| Formula | Symmetry | Functional | Hull distance [meV atom⁻¹] | Cohesion energy [eV/atom] | Calculated density [g/cm³] | Energy of formation including the spin-orbit interaction [eV/atom] |
|---|---|---|---|---|---|---|
| perrhenyl fluoride (ReO3F) | P2/c | r2SCAN+rVV10 | 0.0 | 5.35 | 6.22 | -1.846 |